DFT results

## Sr5As2OSe [Cmc21]
r²SCAN+rVV10 results
electrons per atom (filled shells, As 4s): 1.8
band centre from the valence band top (filled shells, As 4s): -9.18 eV
electrons per atom (filled shells, As 4p): 5.0
band centre from the valence band top (filled shells, As 4p): -1.09 eV
electrons per atom (filled shells, O 2p): 5.4
band centre from the valence band top (filled shells, O 2p): -3.06 eV

## ScPd₂InGa₂ [P3̄m1, #164]
r2SCAN results
electrons per atom (filled shells, In 5p): 2.0
band centre from the Fermi level (filled shells, In 5p): -3.76 eV
electrons per atom (filled shells, Ga 4s): 1.2
band centre from the Fermi level (filled shells, Ga 4s): -6.73 eV
electrons per atom (filled shells, Ga 4p): 2.2
band centre from the Fermi level (filled shells, Ga 4p): -3.35 eV